Q: What does PBEsol give for Va(O)[0] (site 4 of 8) in HfO8Ti3 in No. 8 (36-site supercell, all Δμ = 0 relative to the elemental phases)?
A: The ΔE_f is 5.88 eV.

Q: What does PBEsol give for Va(N)[0] (next to 1 In, 4 Sc and 1 Y) in InN3ScY in No. 107 (30-site supercell, all Δμ = 0 relative to the elemental phases)?
A: The ΔE_f is 2.50 eV.

Task: estimate the PET-OMat-S (machine-learned potential) result for Va(S)[0] (site 1 of 3) in SSeZn2 in No. 156 (48-site supercell, all Δμ = 0 relative to the elemental phases).
Answer: ΔE_f 3.65 eV

Task: estimate the PBEsol result for Va(Sn)[0] (7-fold site) in ClNi3PSn2 in No. 160 (28-site supercell, all Δμ = 0 relative to the elemental phases) (remark: doubtful: it includes the strain energy of another functional's geometry).
Answer: ΔE_f 2.09 eV